## PdSr3Si2 (space group P2_1/c)
r²SCAN shifted to the HSE06 gap results
computed offset of the absorption onset above the band gap: 0.12 eV
photon energy hν at the 10 per micron onset of direct absorption: 0.71 eV
α_dir(589 nm): 46 per μm
ideal solar cell efficiency for a 0.5 μm thick absorber with direct absorption only: 2.4 %

## Mo3WTe4Se4 (space group P3m1)
r²SCAN+rVV10 shifted to the HSE06 gap results
computed offset of the absorption onset above the band gap: 0.76 eV
photon energy hν at the 10 per micron onset of direct absorption: 1.64 eV
α_dir(589 nm): 28 per μm
ideal solar cell efficiency for a 0.5 μm thick absorber with direct absorption only: 13.2 %

## K2AgPSe4 (space group Fddd)
r²SCAN+rVV10 shifted to the HSE06 gap results
computed offset of the absorption onset above the band gap: 0.36 eV
photon energy hν at the 10 per micron onset of direct absorption: 3.80 eV
α_dir(589 nm): 0.00 per μm
ideal solar cell efficiency for a 0.5 μm thick absorber with direct absorption only: 8.2 %

## chalcopyrite-type silver iron sulfide
r²SCAN shifted to the HSE06 gap results
computed offset of the absorption onset above the band gap: 0.24 eV
photon energy hν at the 10 per micron onset of direct absorption: 2.17 eV
α_dir(589 nm): 0.00 per μm
ideal solar cell efficiency for a 0.5 μm thick absorber with direct absorption only: 17.5 %